Simulation summary

Formula  Space group  System  Functional  Remark  Result
W2Cr3Fe  Amm2, no. 38  -  r²SCAN+rVV10  -  net magnetization 0.44 μ_B/atom
Mg4IrAgSn2  P-6m2  -  optB88-vdW  -  density of states within about 0.2 eV of the Fermi energy 0.255 states/eV per atom
SrZnNiSi2N  F222, no. 22  -  HSE06  -  theoretical electronic band gap 0.00 eV
calcium nitride  P-3m1, no. 164  -1.2% (10-10) biaxial strain  r2SCAN  -  average volume per atom 17.0 Å³ per atom
BeCu2SiS4  I-42m, no. 121  +3% (100) biaxial strain  r²SCAN+D4  -  ε(0) 8.7
CsNaHgSe2  I-4m2, no. 119  lattice fixed to that of CsNaHgTe2  PBEsol  without LO-TO splitting  highest Γ-point phonon frequency 203 cm⁻¹
Na2HgF5  P4/mmm  -  PET-MAD-S 1.6 (machine-learned potential)  without LO-TO splitting  highest Γ-point phonon frequency 600 cm⁻¹
Be5Se2Te3  I-4m2  at 6 GPa  sX-LDA  -  average volume per atom 18.1 Å³ per atom